PBEsol+DMFT predicts that a neutral Ru vacancy in Mo2RuNiSi2 (R3m) (24-atom cell) has a largest persistent d-electron local moment in the paramagnet of 0.285 μB and a largest instantaneous d-shell moment m$_{inst}$ of 1.804 μB. HSE12 gives the (010) surface of Sr2CdSb2 (Cmc21) (8.8 Å film) a computed VBM–CBM gap of 1.31 eV. DFT (PBEsol) predicts that Pb$_\text{Al}$ (site 1 of 2) in MnAl$_3$ (I4/mmm) (1 of 27 replaced) has a substitution energy of 2.62 eV. DFT (PBEsol) gives MgPb$_2$SSe$_2$ (Imm2) a lowest optical phonon frequency at Γ (imaginary shown as negative) of 39.97 cm^-1. DFT (PBEsol) predicts that the (001) facet of Ba$_2$Cu$_4$Zn$_5$ (C2/m) (18.7 Å thick film) has an average DOS within approximately ±0.2 eV of the Fermi level of 0.480 states/eV per atom. DFT-LDA predicts that a neutral Ca interstitial in Ca6Ag16N (Im-3m) (46-atom cell, from the pure elements) (remark: doubtful: it includes the strain energy of another functional's geometry) has an energy of formation of 1.60 eV. DFT (PBEsol) gives Cl$_\text{S}$ (next to 2 Pb and 4 Sn) in SnPbS$_2$ (Pmmm) (1 of 12 replaced) a substitution energy of -0.06 eV. r2SCAN meta-GGA gives a neutral Si vacancy in Li2SrSiO4 (I-42m) (32-atom cell) an average outward displacement of the defect's nearest neighbors of 0.327 Å and a largest atomic shift in the host crystal of 0.336 Å.